Calculated properties

Crystal & Symmetry & Case & Functional & Remark & Volume [Å³ per atom] \\
\hline
silver metagermanate & Imm2 & - & r2SCAN & - & 14.2 \\
SrP6 & Fddd & at 1 GPa & MACE-MPA-0 (machine-learned potential) & doubtful: it relaxed to a cell whose proportions differ from the given one's by over 8% & 21.3 \\